V_O with added H near the a-HfO$_2$/a-InGaZnO$_4$ interface (1.0 Å into the amorphous InGaZnO4 from interface 1) was studied in TASK (remark: one site in one model; one charge is only metastable; the glass itself may hold the carrier; the same calculation in HSE06 missed its lab check), where its (0/-1) charge transition level above the VBM of amorphous InGaZnO$_4$ equals 2.50 eV. Within r2SCAN, an O atom (neighbours Ga at 1.93 Å (which has 5 O), Zn at 2.01 Å (4 O), In at 2.17 Å (6 O), In at 2.28 Å (5 O); 2.52 Å from the defect) at an O vacancy holding two H (charge 0; as two H on metals; the missing O was bonded to 3 In and 1 Zn; nearest metals Zn at 2.1 Å, In at 2.2 Å, In at 2.3 Å, In at 2.5 Å and Zn at 3.1 Å) in amorphous In-Ga-Zn oxide (In:Ga:Zn = 4:2:3) (remark: not checked against measurements; a learned potential made the glass; with the core hole its sign may differ) is found to have an initial-state O 1s core-level binding energy shift relative to the O average in the defect-free film of -0.04 eV and an initial-state oxygen 1s core-electron binding energy minus that of the same atom without the defect of 0.38 eV. Within ωB97M-V/C-PCM//B3LYP-D4, the aqueous cleavage of the Ga-O bond of Ga(OH)2(H2O)-OIn(OH)2(H2O) (a cluster model of an oxide of In, Ga, Zn or Sn, such as IGZO or ITO) by HCl (3 further explicit waters, etchant at 1 mol/L, its parts already together, a path on which the metal first binds the new group) (remark: this method missed its lab check; includes the metal's uptake of water; the metal may hold too few waters; forms with a further bridge, which can be much lower, were left out) is found to have a reactant-complex free energy at 25 °C, referenced to the free reactants of -115.8 kJ mol⁻¹, a ΔG(INT) relative to isolated reactants (bond unbroken, new metal-bound group other than H₂O, T = 25 °C) of -99.1 kJ mol⁻¹ and a ΔG$_{PC}$ relative to isolated reactants (T = 25 °C) of -78.5 kJ mol⁻¹. O on C's site next to a vacancy of Si in 4H-SiC in P63mc (on the hexagonal site of C and the quasi-cubic site of Si, net spin 1 μB at charge -1 and 0 μB at charge -2) was studied in HSE06 + one-dimensional multiphonon theory (remark: the carrier changes its orbital on the way; such values missed their lab check badly, and real capture can be far faster), where its electron capture cross section by direct multiphonon emission at 300 K for the defect in charge state -1 equals 3e-19 cm², its electron capture cross section by direct multiphonon emission at 150 K for the defect in charge state -1 equals 7e-20 cm², its electron capture cross section by direct multiphonon emission at 450 K for the defect in charge state -1 equals 6.9e-19 cm², its electron capture coefficient C$_n$ at 300 K by direct multiphonon capture, initial charge state -1 equals 5.9e-12 cm³/s and its E$_σ$ for electron capture near 300 K, initial charge state q = -1 equals 0.05 eV. Within HSE06 on r²SCAN+rVV10 geometries, a free-standing (101) slab of polar orthorhombic (Pca21) ZrO$_2$ with 8 cation layers (polar axis c, with 1 × (3 O replaced by 2 N) on each face per 37 Å² cell, faces named by its polarization as cut) (remark: not checked against measurements; the film left that phase as it relaxed, and what it became depends on the search; the k-mesh can miss a band edge) is found to have an ionization energy at the positive polar face of 5.74 eV, an IE of the P⁻ face of 5.79 eV, an electron affinity of the positive polar surface of 1.51 eV, an E$_{vac}$ − E$_{CBM}$ at the negative polar face of 1.56 eV and a calculated band-gap energy (counting any surface states) of 4.23 eV. Within LAK on r²SCAN geometries, an O atom (bonded to 2 Ga and 1 Zn; 3.57 Å from the defect) at interstitial H (charge -1; as a hydroxyl; nearest metals Ga at 2.5 Å, Ga at 2.5 Å, Zn at 2.6 Å, Zn at 2.7 Å and Ga at 3.1 Å) in amorphous Ga-Zn oxide (Ga:Zn = 2:1) (remark: such values missed their lab check; a learned potential made the glass; metals trap two of the electrons, and in HSE06 such forms are almost never as stable as charge +1; includes a lasting rearrangement of the glass) is found to have a ¹⁷O quadrupolar coupling constant C_Q of 4.39 MHz. Within DD-r²SCAN, a F$_{\mathrm{i}}$-F$_{\mathrm{i}}$ pair in InGaZnO$_4$ (indium gallium zinc oxide) in P2/m, No. 10 (with its cations ordered, in its lowest form at each charge) (remark: not checked against measurements) is found to have a transition level (0/−2) above E$_v$ of 2.43 eV, a pressure coefficient of the energy separation from the VBM up to the (0/-2) level of -14 meV/GPa and a pressure dependence of the (0/-2) level depth below E$_C$, d(E$_C$ − E$_T$)/dP of 37 meV/GPa. Within r²SCAN+rVV10, a C atom (bonded to 2 H, C and In; one of 3 alike) of gaseous triethylindium (InEt3) (isolated molecule) is found to have a C–H bond length of 1.09 Å, a r(C-C) of 1.53 Å and a C–In bond length of 2.19 Å.